Computed values

Task: estimate the r2SCAN+rVV10 result for the reaction SiH2Cl2(g) → SiHCl2* + H* (dissociative adsorption) at neighbouring atoms of two dimers in one row (bare Si and bare Si) on otherwise H-saturated Si(001)(2×1) (in-plane supercell area 2.36 nm²).
Answer: interatomic distance of the newly created Si-Si bond in the reaction product 2.33 Å and new H-Si bond length in the product 1.49 Å

Q: What does r2SCAN+rVV10 give for the reaction Si-H* + SiMe3(NMe2) → Si-SiMe3* + HNMe2 (ligand exchange on a hydrogen-ended surface) on dimerized Si0.5Ge0.5(100)-2×1 with one H adsorbed at each end of every dimer (in-plane supercell area 1.22 nm²) (remark: one random arrangement of the alloy)?
A: The interatomic distance of the newly created Si-Si bond in the reaction product is 2.36 Å.